DFT results

ZnAl2O4 spinel (space group Fd-3m) by r²SCAN, quasi-harmonic to first order -> mean linear thermal expansion coefficient at 300 K from r2SCAN 5.7 ppm/°C, average linear thermal expansion coefficient from 300 to 1000 K calculated with r2SCAN 7.7 ppm/°C, r2SCAN-calculated mean Grüneisen constant at 300 K 1.20, α<sub>V</sub> B<sub>T</sub> (300 K, r²SCAN) 3.55 MPa/K [measured: linear thermal expansion coefficient = 8.72 10⁻⁶/K (298 to 1273 K), Grüneisen parameter = 1.39 (spinel, powder, X-ray diffraction)]
behierite (tantalum borate) by r²SCAN, quasi-harmonic to first order -> mean linear thermal expansion coefficient at 300 K from r2SCAN 3.1 ppm/°C, average linear thermal expansion coefficient from 300 to 1000 K calculated with r2SCAN 4.6 ppm/°C, r2SCAN-calculated mean Grüneisen constant at 300 K 0.95